DFT results

Q: What does transition-state theory on rev-vdW-DF2//r2SCAN+rVV10 (no better than guessing on published processes) give for the initial uptake of tetrakis(dimethylamido)hafnium after the inhibitor (dimethylamino)trimethylsilane (100 Pa; a layer with a one-molecule gap in each cell wherever it stays, which leaves SiOCH with none) on bare W(110) versus methylated amorphous SiO₂ (a model of SiOCH), with 2.8 Si-CH₃ and 1.4 OH per nm² (precursor at 10 Pa) (remark: this method missed its lab check on sticking probabilities; first steps on ideal surfaces, not a film's selectivity; one patch of a glass that a learned potential made; the slab may have a lower form; this approach missed its lab check on selectivity; uptake on SiOCH may be too high; uptake on W(110) may be too high)?
A: The log10 of the uptake rate on W(110) over that on SiOCH (150 °C) is 0.0, the log10 of the uptake rate on W(110) over that on SiOCH (250 °C) is 0.0 and the log10 of the uptake rate on W(110) over that on SiOCH (350 °C) is 0.0.